DFT results

- MnFeCoPd8 in Cm: MACE-MPA-0 (machine-learned potential) transverse elastic wave velocity in the polycrystal 2.389 km/s, elastic Debye temperature θ_D 325.2 K
- Ca4BaTeSe4 in C2/m, #12: PET-OMAD-S (machine-learned potential) transverse elastic wave velocity in the polycrystal 2.517 km/s, elastic Debye temperature θ_D 272.5 K
- Co4BC in Fdd2, #43: MACE-MPA-0 (machine-learned potential) (remark: doubtful: it relaxed to a cell whose proportions differ from the given one's by over 8%) transverse elastic wave velocity in the polycrystal 2.628 km/s, elastic Debye temperature θ_D 419.8 K
- GaAl2Fe6B6 in C2/m, #12: MACE-MPA-0 (machine-learned potential) transverse elastic wave velocity in the polycrystal 4.595 km/s, elastic Debye temperature θ_D 734.7 K
- TaZrBa2O6 in Fm-3m, #225: MACE-MPA-0 (machine-learned potential) transverse elastic wave velocity in the polycrystal 3.222 km/s, elastic Debye temperature θ_D 435.8 K
- CoFeSc4Si2Ge2 in Cm, #8: SevenNet-0 (machine-learned potential) transverse elastic wave velocity in the polycrystal 2.702 km/s, elastic Debye temperature θ_D 354.1 K
- InMo5V6 in Immm, #71: GGA-PBEsol transverse elastic wave velocity in the polycrystal 2.905 km/s, elastic Debye temperature θ_D 399.8 K
- Nb3TaS10 in P1, #1: PET-OMAD-S (machine-learned potential) transverse elastic wave velocity in the polycrystal 2.440 km/s, elastic Debye temperature θ_D 294.2 K
- K4In3GaS8 in P1: MACE-MPA-0 (machine-learned potential) transverse elastic wave velocity in the polycrystal 2.094 km/s, elastic Debye temperature θ_D 225.8 K
- In4Au4CuCo3 in P2/m, #10: PET-OMat-S (machine-learned potential) transverse elastic wave velocity in the polycrystal 1.935 km/s, elastic Debye temperature θ_D 241.1 K
- Cu4C4N4Se3S in Cm, #8: PET-OMAD-S (machine-learned potential) transverse elastic wave velocity in the polycrystal 2.101 km/s, elastic Debye temperature θ_D 266.2 K
- TiCsSe2 in C2/c, #15: PBE0 transverse elastic wave velocity in the polycrystal 1.311 km/s, elastic Debye temperature θ_D 131.2 K